{"formula": "monoclinic HfO2", "sg": "P21/c", "case": "Lu on Hf's site next to W on Hf's site, charge -1, spin 1, about C1 symmetry, nucleus: Hf with 7 O at 2.05 to 2.25 Å, 3.41 Å from the atom with the most spin", "xc": "DFT-HSE06", "remark": "hardly checked against measurements for such a metal; the isotropic part lacks core polarization", "¹⁷⁷Hf A-tensor eigenvalue of smallest magnitude [MHz]": 7.34, "¹⁷⁷Hf principal hyperfine coupling constant (middle by magnitude) [MHz]": 7.82, "¹⁷⁷Hf principal hyperfine coupling constant (largest in magnitude) [MHz]": 8.28}
{"formula": "alpha-Al2O3", "sg": "R-3c, #167", "case": "(Hf_Al + F_O) complex, charge +1, spin 1/2, about C1 symmetry, nucleus: Hf with 5 O at 1.99 to 2.12 Å and 1 F at 2.10 Å, part of the defect and with the most spin", "xc": "DFT-HSE06", "remark": "hardly checked against measurements for such a metal; the orbital term is left out, and may be large; the isotropic part lacks core polarization", "¹⁷⁷Hf A-tensor eigenvalue of smallest magnitude [MHz]": 17.6, "¹⁷⁷Hf principal hyperfine coupling constant (middle by magnitude) [MHz]": -20.2, "¹⁷⁷Hf principal hyperfine coupling constant (largest in magnitude) [MHz]": 34.2}
{"formula": "ordered Hf0.5Zr0.5O2", "sg": "Pc, #7", "case": "(W_Hf + F_O) complex, polar orthorhombic phase, Hf and Zr in alternate (001) planes, charge -1, spin 1, on the O site with 2 Hf and 1 Zr at a mean 2.11 Å, about C1 symmetry, nucleus: Hf with 7 O at 2.06 to 2.21 Å, 3.18 Å from the atom with the most spin", "xc": "DFT-HSE06", "remark": "hardly checked against measurements for such a metal; the isotropic part lacks core polarization", "¹⁷⁷Hf A-tensor eigenvalue of smallest magnitude [MHz]": 1.18, "¹⁷⁷Hf principal hyperfine coupling constant (middle by magnitude) [MHz]": 1.58, "¹⁷⁷Hf principal hyperfine coupling constant (largest in magnitude) [MHz]": 2.98}